Computed values

When adsorbed SiH3Cl on amorphous SiO2 at an OH coverage of 4.1 groups per nm² (not dissociated, surface concentration 0.69E14 cm-2) is calculated with ωB97M-V//r²SCAN+rVV10 (remark: the same calculation in r2SCAN+rVV10 missed its lab check; one small patch, and a learned potential made the glass; the surface is metastable, as it has a lower form), the adsorption energy (negative if bound) is -0.60 eV.
When atomic Cl adsorbed on fluorinated β-Ga2O3(010), with 2.9 terminal F and 8.7 bridging F per nm² (coverage of 0.73 nm⁻²) is calculated with HSE06-D3//r²SCAN+rVV10 (remark: not checked against measurements; the surface is metastable, as it has a lower form), the adsorption energy (negative if bound) is -0.77 eV and the adsorption energy (against half a free Cl2 molecule) is 0.55 eV.